Crystal & Space group & Functional & Energy of formation [eV/atom] \\
\hline
monoclinic NbMo$_{4}$PtAl$_{2}$ & Pm, No. 6 & rVV10 & -0.22 \\